Simulation summary

[optPBE-vdW] cobalt iron silicide (Co₂FeSi) [Fm3̄m, #225], +5.4% shear strain between [001] and [110] (remark: doubtful: the average over energy may be far from the value at the Fermi level itself, and can even change the other way): near-Fermi-level density of states (DOS, window half-width ≈ 0.2 eV) = 1.190 states/eV per atom
[hybrid DFT (HSE06)] La4 Mo1 Sb1 Se2 [P2/m, #10]: near-Fermi-level density of states (DOS, window half-width ≈ 0.2 eV) = 0.169 states/eV per atom, DOS spin polarization near E_F = -26.34 %, highest spin magnetic moment among all atomic sites = 0.892 Bohr magnetons
[hybrid DFT (HSE06)] lanthanum cobalt silicide (La₂Co₂Si) [R3̄m, #166]: near-Fermi-level density of states (DOS, window half-width ≈ 0.2 eV) = 0.741 states/eV per atom
[DFT (PBEsol)] Ti₇Mn₂ intermetallic [C2/m, #12], +1.6% biaxial strain in the (001) plane, other dimensions held: near-Fermi-level density of states (DOS, window half-width ≈ 0.2 eV) = 1.070 states/eV per atom, total energy per atom referenced to zero strain = 7.264 meV atom⁻¹, average of the two in-plane principal stresses (tension taken as positive) = 4.954 GPa
[DFT (r2SCAN)] LaAg₂Cd₂ intermetallic [I4/mmm, #139], on the lattice of LaAg2Sn2: near-Fermi-level density of states (DOS, window half-width ≈ 0.2 eV) = 0.701 states/eV per atom
[DFT (PBEsol)] Co₃Ni₂AgIn₂ intermetallic [R3m, #160]: near-Fermi-level density of states (DOS, window half-width ≈ 0.2 eV) = 1.301 states/eV per atom, DOS spin polarization near E_F = -65.94 %, highest spin magnetic moment among all atomic sites = 1.343 Bohr magnetons
[DFT (PBEsol)] AlYAu₂ intermetallic [Fm3̄m, #225]: near-Fermi-level density of states (DOS, window half-width ≈ 0.2 eV) = 0.418 states/eV per atom, avg. Fermi velocity v_F = 8.046 10⁵ m/s, second-order elastic constant C11 = 137.2 GPa, second-order elastic constant C12 = 102.7 GPa, second-order elastic constant C44 = -7.31 GPa
[DFT (PBEsol)] zirconium titanium palladium silicide (ZrTi₂PdSi₄) [Pm, #6], +0.8% biaxial strain in the (010) plane: near-Fermi-level density of states (DOS, window half-width ≈ 0.2 eV) = 0.435 states/eV per atom, total energy per atom referenced to zero strain = 1.232 meV atom⁻¹, average of the two in-plane principal stresses (tension taken as positive) = 1.686 GPa
[MN15-L] C5 Pb4 Si1 [R3m, #160]: near-Fermi-level density of states (DOS, window half-width ≈ 0.2 eV) = 0.358 states/eV per atom
[revTPSS] Ta₂CrAg intermetallic [P4/mmm, #123]: near-Fermi-level density of states (DOS, window half-width ≈ 0.2 eV) = 0.864 states/eV per atom, avg. Fermi velocity v_F = 2.901 10⁵ m/s
[DFT (PBEsol)] CoNi₄Cu₃ intermetallic [P2/m, #10], +2% biaxial strain in the (001) plane: near-Fermi-level density of states (DOS, window half-width ≈ 0.2 eV) = 1.149 states/eV per atom, DOS spin polarization near E_F = -61.07 %, highest spin magnetic moment among all atomic sites = 1.763 Bohr magnetons, total energy per atom referenced to zero strain = 10.17 meV atom⁻¹, average of the two in-plane principal stresses (tension taken as positive) = 7.300 GPa
[WC] Nb3TiN3 [Immm]: near-Fermi-level density of states (DOS, window half-width ≈ 0.2 eV) = 0.473 states/eV per atom
[DFT (r2SCAN)] palladium selenide (PdSe) [P6₃mc, #186]: near-Fermi-level density of states (DOS, window half-width ≈ 0.2 eV) = 0.829 states/eV per atom, avg. Fermi velocity v_F = 4.801 10⁵ m/s
[DFT (r2SCAN)] TaNi₆Cd intermetallic [P4/mmm, #123], -2% biaxial strain in the (001) plane: near-Fermi-level density of states (DOS, window half-width ≈ 0.2 eV) = 0.775 states/eV per atom, total energy per atom referenced to zero strain = 8.164 meV atom⁻¹, average of the two in-plane principal stresses (tension taken as positive) = -5.281 GPa
[DFT (PBEsol)] γ-MoNi₃: near-Fermi-level density of states (DOS, window half-width ≈ 0.2 eV) = 0.785 states/eV per atom, polycrystalline shear modulus in the Voigt-Reuss-Hill approximation = 101.9 GPa, polycrystalline Young's modulus (Hill) = 270.3 GPa, isotropic Poisson ratio (VRH) = 0.327, speed of sound (longitudinal, polycrystalline) = 6.328 km s⁻¹, aggregate shear-wave velocity V_S = 3.211 km s⁻¹
[vdW-DF-cx] BaMn2Pb2 [I4/mmm], on the lattice of BaMn2Sn2: near-Fermi-level density of states (DOS, window half-width ≈ 0.2 eV) = 0.372 states/eV per atom, highest spin magnetic moment among all atomic sites = 3.498 Bohr magnetons